First-principles data

MgZn₇Se₈ (F4̄3m), Sb incorporated on the Zn sublattice, an ordered alloy, on the 4b site with 4 Se neighbours at a mean 2.47 Å
functional: DD-RSH-CAM
(0/−) CTL above the VBM: 2.86 eV
(0/−) CTL below the CBM: 0.34 eV